Computed values

orthorhombic AgCrUS4 (space group Imma) | r²SCAN | 4d-projected local density of states at the Fermi level per eV per silver atom 0.004 | 3d-projected local density of states at the Fermi level per eV per chromium atom 0.025 | 6d-projected local density of states at the Fermi level per eV per uranium atom 0.003 | 5f-projected local density of states at the Fermi level per eV per uranium atom 0.29 | 3p-projected local density of states at the Fermi level per eV per sulfur atom 0.016
trigonal TiBr2 (space group P-3m1) | r2SCAN+U+rVV10 | m_e* 4.80 m_0
Hf4SnAsN2 (space group P-6m2) | r²SCAN | average Hf Bader charge 1.65 e | average Sn Bader charge -1.07 e | average As Bader charge -1.51 e | average N Bader charge -2.02 e
triclinic RuP3 (space group P-1) | r²SCAN | elastic stiffness C44 136 GPa | elastic stiffness C55 112 GPa | elastic stiffness C66 130 GPa | elastic stiffness C14 5.3 GPa | elastic stiffness C15 -17.7 GPa | elastic stiffness C16 -24.7 GPa